Simulation summary

When a neutral vacant selenium site (site 1 of 2) in ordered PbSe₀.₃₇₅Te₀.₆₂₅ (P4̄m2) (32-atom cell, from the pure elements) is calculated with r2SCAN, the formation enthalpy is 2.7 eV. We ran HSE06 on Cu2 Ge1 Hg1 S2 Te2(110) surface (Fmm2) (14.5 Å film) (remark: doubtful: the cells may differ in a second way, such as a distortion that only some of them made, so their differences needn't come from the stated change) and found that its ionization energy is 5.6 eV. We ran r2SCAN on ordered Zr₀.₅Ti₀.₅As(112̄0) surface (P3̄m1) (7.4 Å film) and found that its surface formation energy is 1.4 J/m^2. When a zinc substitutional on aluminum (6-fold site) in Ag2 Al7 Ca1 Sr2 (C2/m) (1 in 21) is calculated with HSE06, the density of states within about 0.4 eV of the Fermi energy is 0.348 states/eV per atom. When ordered Cd₀.₈Hg₀.₂S₀.₈Se₀.₂ (Cm) is calculated with r2SCAN, the hole effective mass (harmonic mean over directions) is 0.288 mₑ. When a silicon substitutional on tin in chalcopyrite zinc tin arsenide (1 in 8) is calculated with HSE06, the substitutional energy is 0.1 eV. When Al1 Cu1 F6(112̄0) surface (R3̄) (9.7 Å film) is calculated with HSE06, the calculated band-gap energy is 2.2 eV. We ran PBEsol on the neutral strontium self-interstitial in Cu1 Pt1 Sr1 Zn1 (R3m) (32-atom cell) and found that its density of states within about 0.4 eV of the Fermi energy is 0.397 states/eV per atom.